First-principles data

Crystal	Space group	Theory	Other spins edge below the valence band top [eV]	Other spins edge above the conduction band bottom [eV]
UOSeBr	R3m	r2SCAN+rVV10	0.16	0.55
Pb2Mn3O8	C2/m	r2SCAN+U+rVV10	0.02	0.73
Mn3CrP6Te2O24	P1	r2SCAN+U	0.28	1.40
Ba3YFe2O9	P3m1	r2SCAN+U	0.54	0.48
Pb2USe4	Pbam	r2SCAN+rVV10	0.70	0.51
MnSb4O6Cl2	P2_12_12_1	r2SCAN+U	0.07	0.01
Cu3RhF8	P1	r2SCAN+U	1.16	1.25
TlCuMnCl5	C2/c	r2SCAN+U+rVV10	0.30	3.55